Calculations on the reaction Ru(tmm)(CO)3 → C7H5O3Ru* + H* (by C-H scission; Ru(tmm)(CO)3 = tricarbonyl(trimethylenemethane)ruthenium) at a full inhibitor layer of thiophene (bound by thiophene → C4H4S*; 2.5 per nm²) on bare Ru(0001) surface (1.57 nm² cell, gas at 10 Pa) with transition-state theory on r2SCAN+rVV10 (remark: not checked against measurements; assumes that the H is carried off; with estimated vibrations) yield a common logarithm of the net per-site reaction rate in s⁻¹ at 150 °C, competition from other reactions ignored of -4.3, a common logarithm of the net per-site reaction rate in s⁻¹ at 250 °C, competition from other reactions ignored of -3.7 and a common logarithm of the net per-site reaction rate in s⁻¹ at 350 °C, competition from other reactions ignored of -3.3.

Calculations on the reaction N-H* + Hf(MeCp)2Me(OMe) → N-Hf(MeCp)2(OMe)* + CH4 (Hf(MeCp)2Me(OMe) = methoxo(methyl)bis(methylcyclopentadienyl)hafnium) at a full inhibitor layer of acetylacetone (enol) (bound by Hacac + NH2* → C5H7O2* + NH3; 3.4 per nm²), less one molecule per cell, on NH2/NH-terminated amorphous Si3N4 (4.3 NH2/nm², 4.3 NH/nm²) (1.16 nm² cell, gas at 10 Pa) with transition-state theory on HSE06-D3(BJ)//r2SCAN+rVV10 (remark: not checked against measurements; an unconfirmed saddle; its edge-sharing tetrahedra may be unusually reactive; one patch of a glass that a learned potential made; the separated products may be too high; the slab has a lower form; with estimated vibrations) yield a common logarithm of the net per-site reaction rate in s⁻¹ at 150 °C, competition from other reactions ignored of -22.4, a common logarithm of the net per-site reaction rate in s⁻¹ at 250 °C, competition from other reactions ignored of -19.0 and a common logarithm of the net per-site reaction rate in s⁻¹ at 350 °C, competition from other reactions ignored of -16.7.

With transition-state theory on rev-vdW-DF2//r2SCAN+rVV10, we obtain for the reaction Si(nPr)(OMe)3 → Si(nPr)(OMe)2* + OMe* (Si(nPr)(OMe)3 = trimethoxy(propyl)silane) on clean TiN(100) surface (1.16 nm² cell, gas at 10 Pa) (remark: this method missed its lab check on sticking probabilities; crowded by its periodic images; the product can fall back, so it assumes a further step that takes 1 s) a common logarithm of the net per-site reaction rate in s⁻¹ at 150 °C, competition from other reactions ignored of -1.6, a common logarithm of the net per-site reaction rate in s⁻¹ at 250 °C, competition from other reactions ignored of -1.6, a common logarithm of the net per-site reaction rate in s⁻¹ at 350 °C, competition from other reactions ignored of -3.9 and a common logarithm of the net per-site reaction rate in s⁻¹ at 450 °C, competition from other reactions ignored of -5.6.

Calculations on the reaction O-H* + Ru(EtCp)2 → O-Ru(EtCp)* + EtCpH (Ru(EtCp)2 = bis(ethylcyclopentadienyl)ruthenium) at a full inhibitor layer of butyl(dimethylamino)dimethylsilane (bound by SiMe2(nBu)(NMe2) + H* → SiC6H15* + C2H7N; 2.1 per nm²) on a-SiO2 with a surface OH coverage of 4.1 per nm² (1.45 nm² cell, gas at 10 Pa) with transition-state theory on HSE06-D3(BJ)//r2SCAN+rVV10 (remark: not checked against measurements; an unconfirmed saddle; one patch of a glass that a learned potential made; the separated products may be too high; the slab has a lower form; with estimated vibrations) yield a common logarithm of the net per-site reaction rate in s⁻¹ at 150 °C, competition from other reactions ignored of -29.8, a common logarithm of the net per-site reaction rate in s⁻¹ at 250 °C, competition from other reactions ignored of -24.8 and a common logarithm of the net per-site reaction rate in s⁻¹ at 350 °C, competition from other reactions ignored of -21.3.

With transition-state theory on r2SCAN+rVV10, we obtain for the reaction O-[C3H9Si]* + HfCp2Cl2 → O-Hf(C5H5)2Cl* + [C3H9Si]Cl (HfCp2Cl2 = dichlorobis(cyclopentadienyl)hafnium) at a full inhibitor layer of (dimethylamino)trimethylsilane (bound by SiMe3(NMe2) + H* → SiC3H9* + C2H7N; 2.5 per nm²) on a-HfO2 with a surface OH coverage of 6.7 per nm² (1.19 nm² cell, gas at 10 Pa) (remark: not checked against measurements; a higher saddle may lie on the way; an unconfirmed saddle; one patch of a glass that a learned potential made; with estimated vibrations) a common logarithm of the net per-site reaction rate in s⁻¹ at 150 °C, competition from other reactions ignored of -32.5, a common logarithm of the net per-site reaction rate in s⁻¹ at 250 °C, competition from other reactions ignored of -26.4 and a common logarithm of the net per-site reaction rate in s⁻¹ at 350 °C, competition from other reactions ignored of -22.2.

Calculations on the reaction [C2H5S]* + Mo(CO)6 → [C2H5S]Mo(CO)5* + CO at a full inhibitor layer of ethanethiol (bound by EtSH + OH* → C2H5S* + H2O; 4.5 per nm²), less one molecule per cell, on a-Al2O3 with a surface OH coverage of 7.2 per nm² (1.11 nm² cell, gas at 10 Pa) with transition-state theory on ωB97M-V//r2SCAN+rVV10 (remark: not checked against measurements; one patch of a glass that a learned potential made; the slab has a lower form; with estimated vibrations) yield a common logarithm of the net per-site reaction rate in s⁻¹ at 150 °C, competition from other reactions ignored of -7.0, a common logarithm of the net per-site reaction rate in s⁻¹ at 250 °C, competition from other reactions ignored of -5.7 and a common logarithm of the net per-site reaction rate in s⁻¹ at 350 °C, competition from other reactions ignored of -4.7.

Calculations on the reaction Ru(tmm)(CO)3 → Ru(tmm)(CO)2* + CO (Ru(tmm)(CO)3 = tricarbonyl(trimethylenemethane)ruthenium) at a full inhibitor layer of butylphosphonic acid (bound by BuPO3H2 + OH* → PC4H10O3* + H2O; 3.4 per nm²), less one molecule per cell, on a-TiO2 with a surface OH coverage of 4.1 per nm² (1.46 nm² cell, gas at 10 Pa) with transition-state theory on optB88-vdW//r2SCAN+rVV10 (remark: not checked against measurements; a lower path may exist; no saddle was found; one patch of a glass that a learned potential made; the products lie above the transition state; the reference layer relaxed to a lower form; with estimated vibrations) yield a common logarithm of the net per-site reaction rate in s⁻¹ at 150 °C, competition from other reactions ignored of -23.3, a common logarithm of the net per-site reaction rate in s⁻¹ at 250 °C, competition from other reactions ignored of -18.9 and a common logarithm of the net per-site reaction rate in s⁻¹ at 350 °C, competition from other reactions ignored of -15.9.

Calculations on the reaction Mo(NMe2)4 → Mo(NMe2)3* + NMe2* (Mo(NMe2)4 = tetrakis(dimethylamido)molybdenum) at a full inhibitor layer of acetic acid (bound by AcOH → C2H3O2* + ½ H2; 7.4 per nm²) on bare W(110) surface (1.48 nm² cell, gas at 10 Pa) with transition-state theory on rev-vdW-DF2//r2SCAN+rVV10 (remark: not checked against measurements; from a constrained structure, not a true saddle; the final products' energy is unknown; the inhibitors move aside, over an unknown barrier; with estimated vibrations) yield a common logarithm of the net per-site reaction rate in s⁻¹ at 150 °C, competition from other reactions ignored of -97.6, a common logarithm of the net per-site reaction rate in s⁻¹ at 250 °C, competition from other reactions ignored of -80.2 and a common logarithm of the net per-site reaction rate in s⁻¹ at 350 °C, competition from other reactions ignored of -68.3.